Simulation summary

LiSeAsS (space group Cm), +0.5% biaxial strain in the (100) plane | SCAN | energy relative to the unstrained cell: 0.132 meV/atom | mean in-plane stress, positive in tension: 0.449 GPa
Cu1 Hf1 Pd1 (space group I4mm, No. 107), (110) in-plane biaxial strain of -0.5% | SevenNet-l3i5 (machine-learned potential) | energy relative to the unstrained cell: 0.715 meV/atom | mean in-plane stress, positive in tension: -1.462 GPa
Co7 Cu1 Nb3 Ti1 (space group R3m, No. 160), uniaxial strain ε = -3% along [11-20] | DFT-r2SCAN | energy relative to the unstrained cell: 11.69 meV/atom | uniaxial stress, positive in tension: -10.19 GPa
defect chalcopyrite CdAl2Se4 (space group I-4), -0.8% biaxial strain in the (001) plane | SevenNet-0+D3(BJ) (machine-learned potential) | energy relative to the unstrained cell: 0.452 meV/atom | mean in-plane stress, positive in tension: -0.357 GPa
C6H5I2N (space group P212121, No. 19), (010) in-plane biaxial strain of -1% | CHGNet 0.3.0+D3(BJ) (machine-learned potential) | energy relative to the unstrained cell: 0.095 meV/atom | mean in-plane stress, positive in tension: -0.104 GPa
Al2 As2 In3 Sb3 (space group R3m, No. 160), (0001) in-plane biaxial strain of -1% | DFT-PBEsol | energy relative to the unstrained cell: 1.922 meV/atom | mean in-plane stress, positive in tension: -1.040 GPa
In3 Ru1 (space group P42/mnm, No. 136), (110) in-plane biaxial strain of +0.75% | PET-MAD-S 1.6+D3(BJ) (machine-learned potential) | energy relative to the unstrained cell: 1.436 meV/atom | mean in-plane stress, positive in tension: 1.383 GPa
Br2 Sn1 (space group Pnma, No. 62), uniaxial strain ε = +1.5% along [001] | rev-vdW-DF2 | energy relative to the unstrained cell: 0.180 meV/atom | uniaxial stress, positive in tension: 0.130 GPa
vacancy-ordered double perovskite Cs2PtCl6 (space group Fm-3m, No. 225), uniaxially strained by +1.6% along [110], zero transverse strain | WC | energy relative to the unstrained cell: 0.551 meV/atom | uniaxial stress, positive in tension: 0.362 GPa
C4H6N4O3S2 (space group P-1, No. 2), under biaxial strain of -1.5% in the (100) plane, other dimensions fixed | r2SCAN+D4 | energy relative to the unstrained cell: 0.586 meV/atom | mean in-plane stress, positive in tension: -0.631 GPa
As3 Ge2 Hg2 P1 (space group C2, No. 5), (001) in-plane biaxial strain of -1% | DFT-PBEsol | energy relative to the unstrained cell: 1.977 meV/atom | mean in-plane stress, positive in tension: -1.233 GPa
Ba2LaNbO6 (space group C2/m), -1.5% uniaxial strain along [010] | PET-MAD-S 1.6 (machine-learned potential) | energy relative to the unstrained cell: 1.585 meV/atom | uniaxial stress, positive in tension: -2.099 GPa
Rb2PdPtO4 (space group Amm2), -1.2% biaxial strain in the (100) plane | SevenNet-0 (machine-learned potential) | energy relative to the unstrained cell: 1.152 meV/atom | mean in-plane stress, positive in tension: -0.685 GPa
Ba2 Pd1 Rh1 Sn4 (space group Amm2, No. 38), (100) in-plane biaxial strain of -1.5% | DFT-PBEsol | energy relative to the unstrained cell: 2.746 meV/atom | mean in-plane stress, positive in tension: -1.130 GPa
scheelite-type BaWO4 (space group I41/a), +2% biaxial strain in the (100) plane, other dimensions held | DFT-r2SCAN | energy relative to the unstrained cell: 4.631 meV/atom | mean in-plane stress, positive in tension: 2.489 GPa
Co1 Hf2 Si2 (space group C2/m, No. 12), (001) in-plane biaxial strain of +3% | SevenNet-0 (machine-learned potential) | energy relative to the unstrained cell: 19.39 meV/atom | mean in-plane stress, positive in tension: 6.340 GPa
Be1 Cu4 Ge2 Se6 Te2 Zn1 (space group Pm, No. 6), (001) in-plane biaxial strain of -1.6% | PET-OMat-S (machine-learned potential) | energy relative to the unstrained cell: 4.454 meV/atom | mean in-plane stress, positive in tension: -1.950 GPa
In7GaP5Sb3 (space group R3m), -0.75% biaxial strain in the (0001) plane | MACE-MPA-0+D3(BJ) (machine-learned potential) | energy relative to the unstrained cell: 1.051 meV/atom | mean in-plane stress, positive in tension: -0.803 GPa
Li1 Lu1 O2 (space group I41/amd, No. 141), (110) in-plane biaxial strain of +0.75% | PET-OMat-S (machine-learned potential) | energy relative to the unstrained cell: 0.871 meV/atom | mean in-plane stress, positive in tension: 1.576 GPa
Al3 Ga5 P8 (space group Amm2, No. 38), uniaxial strain ε = -2% along [001] | DFT-r2SCAN | energy relative to the unstrained cell: 2.607 meV/atom | uniaxial stress, positive in tension: -1.962 GPa
Al1 Co1 Ir1 Mn1 (space group P4/nmm, No. 129), uniaxial strain ε = +0.8% along [001] | rVV10 | energy relative to the unstrained cell: 0.339 meV/atom | uniaxial stress, positive in tension: 1.189 GPa
alpha-quartz GeO2 (space group P3121), -3% uniaxial strain along [0001], other dimensions held | PET-MAD-S 1.6 (machine-learned potential) | energy relative to the unstrained cell: 4.417 meV/atom | uniaxial stress, positive in tension: -3.591 GPa
Lu3 O1 (space group P63/mcm, No. 193), under biaxial strain of +1.6% in the (10-10) plane, other dimensions fixed | DFT-r2SCAN (remark: doubtful) | energy relative to the unstrained cell: 6.022 meV/atom
Co1 Pt2 Si3 Ti3 (space group P3m1, No. 156), (0001) in-plane biaxial strain of -1% | PET-OMAD-S (machine-learned potential) | energy relative to the unstrained cell: 1.541 meV/atom | mean in-plane stress, positive in tension: -1.669 GPa